First-principles data

hexagonal HfVB4 (space group P6/mmm, No. 191); r²SCAN; phonon-limited resistivity at 300 K along the best direction in r2SCAN 7.95 μΩ cm; ratio of the highest to the lowest resistivity by direction in r2SCAN 1.46; phonon-limited resistivity at 77 K by Ziman's formula in r2SCAN 0.56 μΩ cm; rise of the phonon-limited resistivity with temperature at 300 K in r2SCAN 0.482 % per K; Drude lifetime of the electrons at 300 K in r2SCAN 16.3 fs; plasma energy in r2SCAN 5.82 eV